A neutral Ti vacancy (next to 6 Al and 6 Ti) in Ti2CuAl3 in P3m1 (24-atom cell, from the pure elements) was studied in DFT (LDA) (remark: doubtful: it includes the strain energy of another functional's geometry), where its ΔE_f equals 2.58 eV.

A neutral zinc vacancy defect (site 1 of 4) in CaSc₂Zn₉ in C2/m, No. 12 (vs. pure elements, 36 atoms/cell) was studied in DFT-PBEsol, where its ΔE_f equals 1.79 eV.